First-principles data

According to DFT-r2SCAN, a complex of a nitrogen atom occupying an oxygen lattice site and a titanium atom occupying a hafnium lattice site in hafnium zirconate (space group Pc, no. 7) (polar orthorhombic phase, Hf and Zr in alternate (001) planes, charge +1, on the O site with 2 Hf at 2.04 to 2.14 Å and 1 Zr at 2.17 Å) (remark: such values missed their lab check) has an initial-state O 1s core-level shift ΔE_B with respect to the perfect crystal for the atom at 3.1 Å from the defect centre of 0.06 eV, an initial-state O 1s core-level shift ΔE_B with respect to the perfect crystal for the atom at 3.4 Å from the defect centre of 0.10 eV, an initial-state O 1s core-level binding-energy shift relative to the perfect crystal, averaged over 2 atoms 3.5 Å from the defect center of 0.12 eV, an initial-state O 1s core-level shift ΔE_B with respect to the perfect crystal for the atom at 3.7 Å from the defect centre of 0.30 eV, an initial-state O 1s ΔBE referenced to the defect-free host (1 atom, distance to defect center 4.2 Å, algebraic minimum over 2 nonequivalent sites at that distance) of 0.24 eV and an initial-state O 1s core-level binding energy shift relative to the pristine crystal for an atom 4.2 Å from the defect center (higher value of 2 inequivalent site types at that distance) of 0.33 eV.